Calculated properties

## clean (100) surface of TiN, reaction GaCl3 → GaCl2* + Cl* at a full inhibitor layer of aniline (bound by aniline → C6H6N* + ½ H2; 4.5 per nm²), less one molecule per cell,, supercell area 1.78 nm², p_gas = 10 Pa
transition-state theory on r2SCAN+rVV10 results
remark: not checked against measurements; from a constrained structure, not a true saddle; no saddle was found; with estimated vibrations
log10 of the reaction probability per collision (250 °C): 0.0

## amorphous HfO2 with 6.7 OH per nm², reaction C4H7O2* + H2O → nPrCOOH + OH* at a full inhibitor layer of butanoic acid (bound by nPrCOOH + OH* → C4H7O2* + H2O; 5.0 per nm²), 1.19 nm² cell, gas at 10 Pa
transition-state theory on rev-vdW-DF2//r2SCAN+rVV10 results
remark: r2SCAN+rVV10 missed its lab check on layers' densities and losses; one patch of a glass that a learned potential made; the products lie above the transition state; the saddle covers only an earlier part of the step; the saddle may be that of another motion; the top comes before the co-reactant splits; with estimated vibrations
log10 of the reaction probability per collision (250 °C): -8.3